{"compound": "LaRhP", "space_group": "P63/mmc", "method": "PBEsol, quasi-harmonic to first order", "orientationally averaged linear TEC α at T = 300 K (GGA-PBEsol) [10⁻⁶/K]": 8.7, "PBEsol mean coefficient of linear thermal expansion (CLTE) between 300 and 1000 K [10⁻⁶/K]": 9.1, "average Grüneisen parameter at 300 K (PBEsol)": 1.58, "PBEsol thermal pressure coefficient at 300 K [MPa/K]": 3.13}
{"compound": "CsTlO", "space_group": "#156", "method": "r²SCAN+rVV10", "cell volume per atom [Å3/atom]": 26.1}